{"compound": "Ga-substituted polar orthorhombic HfO2 with Ga on 18.8% of cation sites and 4.69% of the O sites vacant to compensate it", "system": "zero stress, single Hf26Ga6O61 SQS, single domain, axis 1 ∥ long axis, axis 3 ∥ P (fluorite reference)", "method": "HSE06 hybrid DFT", "remark": "not checked against measurements", "piezoelectric coefficient d33 [pm/V]": -3.9, "piezoelectric coefficient d31 [pm/V]": -5.2, "piezoelectric coefficient d32 [pm/V]": -0.7, "piezoelectric coefficient d15 [pm/V]": -6.1, "piezoelectric coefficient d24 [pm/V]": 3.0, "d33,f piezo coefficient of a clamped thin film (c-axis direction) [pm/V]": -5.06}
{"compound": "polar orthorhombic (Pca21) ZrO2 with Mg on 3.12% of the cation sites and W on 3.12% of the cation sites", "system": "zero stress, single Zr30MgWO64 SQS, single domain, axis 1 ∥ long axis, axis 3 ∥ P (fluorite reference)", "method": "DFT-LDA", "remark": "not checked against measurements", "piezoelectric coefficient d33 [pm/V]": -3.5, "piezoelectric coefficient d31 [pm/V]": -1.6, "piezoelectric coefficient d32 [pm/V]": -2.7, "piezoelectric coefficient d15 [pm/V]": -2.4, "piezoelectric coefficient d24 [pm/V]": 9.3, "d33,f piezo coefficient of a clamped thin film (c-axis direction) [pm/V]": -4.92}